Simulation summary

| Formula | Functional | Remark | ΔE_rxn (species adsorbed separately) [eV] |
|---|---|---|---|
| conversion of adsorbed Ru(C2H5)Cl(CO)3 and adsorbed hydrogen into adsorbed RuCl(CO)3 and adsorbed C2H6 on Ru(0001) | r2SCAN+rVV10//rev-vdW-DF2 | this method puts whole depositions too far uphill; a ligand is bound by another atom than usual | -0.41 |